{"formula": "gas-phase dissociative ionization e⁻ + CF3OO → CF3O⁺ (much stretched) + O + 2 e⁻", "case": "parent molecule: trifluoromethylperoxyl radical", "xc": "B2GP-PLYP-D3(BJ)//ωB97X-D3(BJ)", "remark": "not checked against measurements; DFT may falsely share the charge between the ion's pieces", "thermochemical threshold at 0 K [eV]": 15.18}
{"formula": "the gas-phase dissociative electron attachment e⁻ + TeMe(SiH3) → Te(SiH3)⁻ + CH3", "xc": "r2SCAN-D4//ωB97X-D3(BJ)", "remark": "not checked against measurements", "thermochemical threshold at 0 K [eV]": -0.36}
{"formula": "gas-phase reaction e + Al(OH)3 → OH⁺ + Al(OH)2 + 2e", "xc": "PBE0-D3(BJ)//ωB97X-D3(BJ)", "remark": "not checked against measurements", "thermochemical threshold at 0 K [eV]": 18.22}
{"formula": "gas-phase dissociative electron attachment e⁻ + Zr(NMe2)2(OH)2 → Zr(NMe2)2(OH)⁻ + OH", "xc": "r2SCAN-D4//ωB97X-D3(BJ)", "remark": "not checked against measurements", "thermochemical threshold at 0 K [eV]": 5.12}
{"formula": "the gas-phase dissociative electron attachment e⁻ + SiHBr2I → SiHBrI + Br⁻", "xc": "PBE0-D3(BJ)//ωB97X-D3(BJ)", "remark": "not checked against measurements", "thermochemical threshold at 0 K [eV]": 0.48}
{"formula": "the gas-phase dissociative ionization e⁻ + Co(MeCp)(CO) → Co(MeCp)⁺ + CO + 2 e⁻", "xc": "B2GP-PLYP-D3(BJ)//ωB97X-D3(BJ)", "remark": "not checked against measurements; spin-contaminated", "thermochemical threshold at 0 K [eV]": 9.02}
{"formula": "the gas-phase dissociative ionization e⁻ + SiCl3(acac) → SiCl3⁺ + acac + 2 e⁻", "case": "acac: acetylacetonato", "xc": "B2GP-PLYP-D3(BJ)//ωB97X-D3(BJ)", "remark": "not checked against measurements", "thermochemical threshold at 0 K [eV]": 12.05}
{"formula": "gas-phase dissociative ionization e⁻ + MgH(OEt) → MgH + OEt⁺ (rearranged) + 2 e⁻", "xc": "PBE0-D3(BJ)//ωB97X-D3(BJ)", "remark": "not checked against measurements", "thermochemical threshold at 0 K [eV]": 10.24}
{"formula": "SnI2 + Cl⁻ channel of DEA to gaseous SnClI2", "xc": "r2SCAN-D4//ωB97X-D3(BJ)", "remark": "not checked against measurements", "thermochemical threshold at 0 K [eV]": -1.30}
{"formula": "the gas-phase dissociative electron attachment e⁻ + Si2HCl5 → SiCl3 + SiHCl2⁻", "case": "parent molecule: pentachlorodisilane", "xc": "PBE0-D3(BJ)//ωB97X-D3(BJ)", "remark": "not checked against measurements", "thermochemical threshold at 0 K [eV]": 0.93}
{"formula": "the gas-phase dissociative electron attachment e⁻ + PGMEA → CH3OCH2CH(O)CH3⁻ + CH3CO", "case": "parent molecule: 1-methoxy-2-propyl acetate", "xc": "PBE0-D3(BJ)//ωB97X-D3(BJ)", "remark": "not checked against measurements", "thermochemical threshold at 0 K [eV]": 2.31}
{"formula": "the gas-phase dissociative ionization e⁻ + Zr(SiCl3)Cl3 → ZrCl3⁺ + SiCl3 + 2 e⁻", "xc": "ωB97M-V//ωB97X-D3(BJ)", "remark": "not checked against measurements", "thermochemical threshold at 0 K [eV]": 10.34}
{"formula": "gas-phase dissociative ionization e⁻ + ZnH(SMe) → ZnH + SMe⁺ + 2 e⁻", "xc": "PBE0-D3(BJ)//ωB97X-D3(BJ)", "remark": "not checked against measurements", "thermochemical threshold at 0 K [eV]": 12.38}
{"formula": "gas-phase dissociative electron attachment e⁻ + IrCp(C2H4)2 → Ir(C2H4)2⁻ + Cp", "xc": "ωB97M-V//ωB97X-D3(BJ)", "remark": "not checked against measurements", "thermochemical threshold at 0 K [eV]": 3.05}
{"formula": "gas-phase electron-impact ion-pair formation e⁻ + (LiI)2 → LiI⁺ + LiI⁻ + e⁻", "xc": "PBE0-D3(BJ)//ωB97X-D3(BJ)", "remark": "not checked against measurements", "thermochemical threshold at 0 K [eV]": 9.36}
{"formula": "gas-phase dissociative ionization e⁻ + Mg(NH2)(NEt2) → Mg(NH2) + NEt2⁺ (rearranged) + 2 e⁻", "xc": "ωB97M-V//ωB97X-D3(BJ)", "remark": "not checked against measurements", "thermochemical threshold at 0 K [eV]": 8.19}